First-principles data

According to GGA-PBE, a sheet of Ga3TeS2 (+0.75% uniaxial strain in its plane, at right angles to a shortest lattice vector) has an in-plane lateral strain of -0.177 %.

At the DFT-LDA level, InF3 (space group R-3c) shows a calculated energy gap of 3.98 eV. In experiments on it, the band gap is 8.2 eV.

According to SevenNet-0+D3(BJ) (machine-learned potential), ordered InAs0.2Sb0.8 (space group Imm2) has a Debye temperature (elastic) of 150.6 K.

According to r2SCAN+D3(BJ), AlB6N7 (space group Fmm2) (at 1 GPa) has a unit-cell edge length a of 6.317 angstrom, a b-axis lattice constant of 18.24 angstrom, a cell parameter along the c axis of 4.441 angstrom, a mass density of 2.464 g/cm^3, an average nearest-neighbor distance of 1.460 angstrom and a minimum first-shell distance around Al of 1.732 angstrom.

At the MACE-MPA-0 (machine-learned potential) level, AuAgPb3 (space group C2) shows a cell volume per atom of 26.8 Å^3/atom.

According to GGA-PBEsol, MgGdIr4 (space group F-43m) has a density of states N(E) averaged over approximately EF ± 0.2 eV of 0.934 states/eV per atom, a spin polarisation near the Fermi level of 7.06 % and a largest local spin magnetic moment μ_spin of 6.790 μB.

At the SCAN level, simple cubic Sb (remark: doubtful) shows a density of states N(E) averaged over approximately EF ± 0.2 eV of 0.469 states/eV per atom.

According to HSE06@PBE, a free-standing 2D crystal of PbCl2 (constrained to the PbBr2 lattice) has an EA of 4.08 eV.